Task: estimate the r2SCAN result for Mg₅Pt₂Bi₂ (Cmce, no. 64).
Answer: average Bader volume per Mg atom 6.7 Å3, average Bader volume per Pt atom 36.2 Å3 and average Bader volume per Bi atom 45.3 Å3

Task: estimate the r2SCAN result for Hf₂MnCo₂ (Immm, no. 71).
Answer: average Bader volume per Hf atom 14.7 Å3, average Bader volume per Mn atom 14.2 Å3 and average Bader volume per Co atom 16.9 Å3